First-principles data

According to r²SCAN+D3(BJ)-ATM, the (100) Ca1 Pd2 Zn2 surface (space group No. 139) (film thickness 4.1 Å) has an electronic DOS in a window of about ±0.2 eV centered on the Fermi energy of 0.380 states/eV per atom. According to PET-MAD-S 1.6+D3(BJ) (machine-learned potential), Ac2 S2 Te1 (space group No. 164) has a lowest ω_opt(Γ) (< 0 if imaginary) of 54.89 cm-1. In the lab, undoped MgTiO3 (geikielite, R-3) shows a band gap of 3.7 eV. At the WC level, a bismuth dopant on a magnesium site (BiMg) in ilmenite-type magnesium titanate (1 in every 8 substituted) shows a calculated widest band gap in the vicinity of the Fermi level of 2.423 eV and a calculated energy gap between occupied and unoccupied states of 0.050 eV. At the PBEsol level, the neutral vanadium self-interstitial in Ag1 Te8 V4 (space group No. 119) (26-atom simulation cell, with respect to the elemental phases) shows a ΔEf of 1.1 eV.